Si incorporated on the N sublattice in wurtzite AlN (net spin 1 μB at charge 0 and 0 μB at charge -1) was studied in r²SCAN (remark: this method missed its lab check), where its charge-state transition level (1-/0) referenced to the VBM equals 2.44 eV and its charge-state transition level (1-/0) under the CBM equals 2.47 eV.

Interstitial Cr in HfO2 (Pca21) was studied in DD-RSH-CAM (remark: a lower state may be missing; less sure for a partly filled d or f shell; this method missed its lab check), where its charge-state transition level (0/1+) referenced to the VBM equals 5.59 eV and its charge-state transition level (0/1+) under the CBM equals 1.52 eV.

O interstitial in amorphous In-Zn-O (In:Zn = 1:5) (at a site where it rests at charge 0 as a peroxide ion, with O bonded to Zn at 1.99 Å, In at 2.21 Å, and O bonded to Zn at 2.03 Å, In at 2.20 Å, In at 2.47 Å) was studied in HSE06 (relaxed in HSE06) (remark: a learned potential made the glass; not checked against measurements, and a related check on crystals missed; one site in one model), where its charge-state transition level (2-/0) referenced to the VBM equals 1.41 eV.

Be incorporated on the C sublattice in 4H-SiC (on the quasi-cubic site of C, net spin 0 μB at charge +4 and 1 μB at charge +3) was studied in r²SCAN (remark: it has rearranged away from the named sites; an unsure charge correction; this method missed its lab check), where its charge-state transition level (3+/4+) referenced to the VBM equals 0.29 eV and its charge-state transition level (3+/4+) under the CBM equals 2.32 eV.

Within r²SCAN+rVV10, the C-on-N defect in suspended monolayer β-ZrNCl (remark: one charge is never the lowest in HSE06 (negative U); such values missed their lab check) is found to have a charge-state transition level (0/1+) referenced to the VBM of 0.93 eV, a charge-state transition level (0/1+) under the CBM of 1.26 eV, a (+1/0) transition level referenced to vacuum of -6.01 eV, a charge-state transition level (1-/0) referenced to the VBM of 0.93 eV, a charge-state transition level (1-/0) under the CBM of 1.26 eV and a (0/-1) transition level referenced to vacuum of -6.02 eV.

an adatom of Au on the Se face on free-standing monolayer MoSSe (Janus 2H) was studied in dielectric-dependent range-separated hybrid r²SCAN (remark: such values missed their lab check), where its charge-state transition level (0/1+) referenced to the VBM equals 0.51 eV, its charge-state transition level (0/1+) under the CBM equals 2.08 eV, its (+1/0) transition level referenced to vacuum equals -5.82 eV, its charge-state transition level (1-/0) referenced to the VBM equals 1.93 eV, its charge-state transition level (1-/0) under the CBM equals 0.67 eV and its (0/-1) transition level referenced to vacuum equals -4.41 eV.

O interstitial in amorphous In-Zn-O (In:Zn = 5:1) (at a site where it rests at charge 0 as a peroxide ion, with O bonded to In at 2.16 Å, In at 2.24 Å, and O bonded to In at 2.16 Å, In at 2.28 Å) was studied in r²SCAN (remark: a learned potential made the glass; not checked against measurements, and a related check on crystals missed; one site in one model; includes a lasting rearrangement of the glass), where its charge-state transition level (2-/0) referenced to the VBM equals 0.48 eV.

As incorporated on the Ga sublattice in zinc blende GaP (F-43m, no. 216) was studied in r²SCAN with HSE06 band edges, where its charge-state transition level (1+/2+) referenced to the VBM equals 0.59 eV, its charge-state transition level (1+/2+) under the CBM equals 1.67 eV, its charge-state transition level (0/1+) referenced to the VBM equals 1.09 eV, its charge-state transition level (0/1+) under the CBM equals 1.17 eV, its charge-state transition level (1-/0) referenced to the VBM equals 2.11 eV and its charge-state transition level (1-/0) under the CBM equals 0.15 eV.

Within HSE06, O interstitial in amorphous Ga-Zn-O (Ga:Zn = 1:2) (at a site where it rests at charge 0 as a peroxide ion, with O bonded to Zn at 1.97 Å, Ga at 2.21 Å, Zn at 2.24 Å, and O bonded to Zn at 1.93 Å, Zn at 2.00 Å) (remark: a learned potential made the glass; not checked against measurements, and a related check on crystals missed; one site in one model; includes a lasting rearrangement of the glass) is found to have a charge-state transition level (2-/0) referenced to the VBM of 1.61 eV.

Ge incorporated on the Si sublattice in α-quartz SiO2 (net spin 0 μB at charge 0 and 1 μB at charge -1) was studied in r²SCAN (remark: the same atoms are lower as another defect; this method missed its lab check), where its charge-state transition level (1-/0) referenced to the VBM equals 6.18 eV and its charge-state transition level (1-/0) under the CBM equals 0.43 eV.

Within r²SCAN with HSE06 band edges, Au incorporated on the Al sublattice in Al7InN8 (Cm, no. 8) (an ordered alloy, on the 4b site with 4 N neighbours at a mean 1.90 Å) (remark: spin-orbit coupling matters here, and is left out; less sure for a partly filled d or f shell; a lower state may be missing; the host's gap may be too narrow) is found to have a charge-state transition level (0/1+) referenced to the VBM of 1.11 eV, a charge-state transition level (0/1+) under the CBM of 3.42 eV, a charge-state transition level (1-/0) referenced to the VBM of 1.89 eV and a charge-state transition level (1-/0) under the CBM of 2.64 eV.

Co on Zr's site in monoclinic ZrO2 (P21/c) (net spin 4 μB at charge -1 and 3 μB at charge -2) was studied in DD-r²SCAN, where its charge-state transition level (2-/1-) referenced to the VBM equals 2.42 eV and its charge-state transition level (2-/1-) under the CBM equals 3.59 eV.

Within HSE06, freestanding monolayer h-BN with Sn substituted at the N site (remark: such values missed their lab check) is found to have a charge-state transition level (0/1+) referenced to the VBM of 1.32 eV, a (+1/0) transition level referenced to vacuum of -5.25 eV, a charge-state transition level (1-/0) referenced to the VBM of 3.64 eV and a (0/-1) transition level referenced to vacuum of -2.92 eV.

Cr incorporated on the Al sublattice in Al3YN4 (Cm, no. 8) (an ordered alloy, on the 2a site with 4 N neighbours at a mean 1.95 Å) was studied in G0W0 from r²SCAN + r²SCAN relaxation energies (remark: less sure for a partly filled d or f shell; an unsure finite-size correction; the host's gap may be too narrow; not converged with the cell's size; not checked against measurements), where its charge-state transition level (2+/3+) referenced to the VBM equals 0.45 eV.

Co incorporated on the Ge sublattice in rutile GeO2 (P42/mnm, no. 136) (in its lowest form at each charge) was studied in r²SCAN (remark: not checked against measurements), where its charge-state transition level (1-/0) referenced to the VBM equals 0.77 eV, its dε(0/-1)/dP, referenced to the VBM equals 14 meV/GPa and its pressure coefficient of the energy separation from the (0/-1) level up to the CBM equals 38 meV/GPa.

Within r²SCAN, a vacancy of La in hexagonal La2O3 (P-3m1) (net spin 1 μB at charge 0 and 0 μB at charge -1, in a metastable form at charge 0) (remark: the same atoms are lower as another defect; the host itself traps this carrier about as well; this method missed its lab check) is found to have a charge-state transition level (1-/0) referenced to the VBM of 0.09 eV and a charge-state transition level (1-/0) under the CBM of 4.14 eV.

Zn on Al's site in In3AlAs4 (P-43m) (an ordered alloy) was studied in DD-RSH-CAM + a hydrogenic model with r²SCAN's band mass (remark: spin-orbit coupling matters here, and is left out; this method missed its lab check), where its charge-state transition level (1-/0) referenced to the VBM equals 0.04 eV and its charge-state transition level (1-/0) under the CBM equals 1.11 eV.

an adatom of Ti on free-standing monolayer SnS (puckered) was studied in r²SCAN+rVV10 (remark: the same atoms are lower as another defect; an unsure charge correction; such values missed their lab check), where its charge-state transition level (1+/2+) referenced to the VBM equals 0.58 eV, its charge-state transition level (1+/2+) under the CBM equals 1.29 eV and its (+2/+1) transition level referenced to vacuum equals -4.37 eV.

the H adatom defect in free-standing monolayer WSe2 (2H phase) was studied in rev-vdW-DF2 (remark: the same atoms are lower as another defect; such values missed their lab check), where its charge-state transition level (0/1+) referenced to the VBM equals 0.67 eV, its charge-state transition level (0/1+) under the CBM equals 0.93 eV, its (+1/0) transition level referenced to vacuum equals -4.64 eV, its charge-state transition level (1-/0) referenced to the VBM equals 1.29 eV, its charge-state transition level (1-/0) under the CBM equals 0.31 eV and its (0/-1) transition level referenced to vacuum equals -4.02 eV.

Ge incorporated on the N sublattice in β-Si3N4 (on the N site with 3 Si neighbours at a mean 1.74 Å, net spin 1 μB at charge 0 and 0 μB at charge -1, in a metastable form at charge 0) was studied in HSE06 (remark: one charge is never the lowest (negative U); it has rearranged away from the named sites), where its charge-state transition level (1-/0) referenced to the VBM equals 2.44 eV and its charge-state transition level (1-/0) under the CBM equals 3.33 eV.

Within HSE06, Br incorporated on the Ge sublattice in zinc blende GeSi (remark: a lower state may be missing; not converged with the cell's size; a charge may not be stable) is found to have a charge-state transition level (1-/0) referenced to the VBM of 1.07 eV and a charge-state transition level (1-/0) under the CBM of 0.02 eV.

Within HSE06, Si on Ga's site next to a vacancy of N in wurtzite GaN (P63mc) (net spin 1 μB at charge +3 and 0 μB at charge +2, in a metastable form at charge +3) (remark: one charge is never the lowest (negative U); the pair isn't bound at some charges) is found to have a charge-state transition level (2+/3+) referenced to the VBM of 0.09 eV and a charge-state transition level (2+/3+) under the CBM of 3.13 eV.

N adatom on a freestanding InSe monolayer was studied in rev-vdW-DF2 (remark: the same atoms are lower as another defect; such values missed their lab check), where its charge-state transition level (0/1+) referenced to the VBM equals 0.07 eV, its charge-state transition level (0/1+) under the CBM equals 1.39 eV, its (+1/0) transition level referenced to vacuum equals -6.08 eV, its charge-state transition level (1-/0) referenced to the VBM equals 1.50 eV, its charge-state transition level (1-/0) under the CBM equals -0.04 eV and its (0/-1) transition level referenced to vacuum equals -4.65 eV.

Within r²SCAN, an extra La atom in organosilicate glass (SiCOH) with one methyl group to each Si (mean over cells' lowest sites) (remark: not checked against measurements; the glass is a bond-switching model) is found to have a charge-state transition level (1+/2+) referenced to the VBM of 1.60 eV and a charge-state transition level (0/1+) referenced to the VBM of 4.51 eV.